Simulation summary

crystal & symmetry & system & theory & result & observed \\
\hline
zinc-blende InP & F-43m & +1.6% uniaxial strain along [110] & PBEsol & lowest ω$_{opt}$(Γ) (< 0 if imaginary) 292.2 1/cm; average lattice thermal conductivity at room temperature 63.56 W/(m·K); lattice thermal conductivity (κ$_{xx}$ + κ$_{yy}$ + κ$_{zz}$)/3 at room temperature with one isotope per element 64.18 W/(m·K) & unstrained InP (zincblende, F-43m): thermal conductivity = 70 W/(m K) (298 K) \\
SrBeSbH & P3m1 & uniaxial ε_[0001] = +3%, ε$_{⊥}$ = 0 & HSE06 & lowest ω$_{opt}$(Γ) (< 0 if imaginary) 113.7 1/cm & - \\
BaMg$_{2}$Pt & R3m & - & PBEsol & lowest ω$_{opt}$(Γ) (< 0 if imaginary) 55.49 1/cm; basal-plane resistivity due to electron-phonon scattering at room temperature 28.36 uOhm cm; phonon resistivity ρ$_{ph}$ parallel to c at room temperature 61.50 uOhm cm; electron-phonon coupling parameter 0.484; mean free path l$_{e}$ of conduction electrons at room temperature 5.920 nm & - \\
Pb5Se4Te & C2/m & -0.75% uniaxial strain along [001] & HSE06 & lowest ω$_{opt}$(Γ) (< 0 if imaginary) 15.28 1/cm & - \\
In$_{4}$GaAs$_{5}$ & Imm2 & - & r2SCAN & lowest ω$_{opt}$(Γ) (< 0 if imaginary) 47.63 1/cm & - \\
LiScRhSb & F$\bar{4}$3m & - & PET-OMAD-S (machine-learned potential) & lowest ω$_{opt}$(Γ) (< 0 if imaginary) 150.9 1/cm; average lattice thermal conductivity at room temperature 6.959 W/(m·K); lattice thermal conductivity (κ$_{xx}$ + κ$_{yy}$ + κ$_{zz}$)/3 at room temperature with one isotope per element 6.995 W/(m·K) & - \\
TiCoNiGa & I-4m2 & at 4 GPa & r2SCAN & lowest ω$_{opt}$(Γ) (< 0 if imaginary) 166.6 1/cm & - \\
Ga$_{3}$N$_{2}$As & P3m1 & (10$\bar{1}$0) biaxial strain, ε = -1% & PBEsol & lowest ω$_{opt}$(Γ) (< 0 if imaginary) 34.50 1/cm & - \\
GeS2 & P3121 & +0.75% biaxial strain in the (0001) plane & PBEsol & lowest ω$_{opt}$(Γ) (< 0 if imaginary) 45.11 1/cm & - \\
In4Al2AsPSb4 & C2 & at 3 GPa & SevenNet-l3i5 (machine-learned potential) & lowest ω$_{opt}$(Γ) (< 0 if imaginary) 32.11 1/cm & - \\
In$_{3}$GaSe$_{3}$S & Cm & - & HSE06+D3(BJ) & lowest ω$_{opt}$(Γ) (< 0 if imaginary) 45.45 1/cm & - \\
ZrPtIn & P$\bar{6}$2m & - & WC & lowest ω$_{opt}$(Γ) (< 0 if imaginary) 67.16 1/cm & - \\